DFT results

With HSE06, we obtain for the (11-20) surface of AgAuPdSn (space group P3m1) (7.7 Å film) a calculated energy gap of 0.00 eV.
Calculations on a Ge_Bi center in Mg2BiPO6 (space group No. 63) (1 out of 4) with MS-PBEl yield a total magnetic moment per cell of 1 μB and a maximum atom-resolved spin moment of 0.363 μB.
With PBEsol, we obtain for the (10-11) surface plane of Au (film 12.1 angstroms in thickness) a nearest-neighbor distance averaged over all atoms of 2.873 angstrom, a slab thickness between the outermost nuclei of 9.378 angstrom and a closest atom–atom distance of 2.865 angstrom.
With PBEsol, we obtain for a Nb_Ta center in Ti3TaRu2 (space group No. 123) (1 out of 4) a D(E) averaged from about 0.4 eV below to about 0.4 eV above EF of 0.648 states/eV per atom.